Computed values

Compound, Symmetry, System, Method, Energy relative to the C2/m ordering with 67% unlike pairs [meV per atom]
Zr2SnPtS8, C2/m, C2/m atomic arrangement with 33% mixed pairs, GFN1-xTB (tight binding), 50.78